{"compound": "YbOBr", "space_group": "P4/nmm", "system": "at 600 K", "method": "r2SCAN+rVV10", "lattice thermal conductivity along the a axis [W/(m·K)]": 4.1, "lattice thermal conductivity κl in the b direction [W/(m·K)]": 4.1, "lattice thermal conductivity along the c axis [W/(m·K)]": 0.34}
{"compound": "CaMoO3", "space_group": "Pnma", "method": "r2SCAN+U", "percentage lattice strain Δa/a at 1% volume dilatation": 0.26, "relative change in lattice constant b (%) for a volume expansion of 1%": 0.34, "axial strain εc (%) at a volume strain of 1%": 0.40}
{"compound": "Cr1 Mg3 N4", "space_group": "Pmn2_1", "method": "r2SCAN meta-GGA", "magnesium phonon band centre [cm⁻¹]": 316, "chromium phonon band centre [cm⁻¹]": 413, "nitrogen phonon band centre [cm⁻¹]": 543}
{"compound": "TiF4 (titanium tetrafluoride)", "space_group": "Pnma", "method": "r2SCAN+rVV10", "atomic volume [Å³/atom]": 13}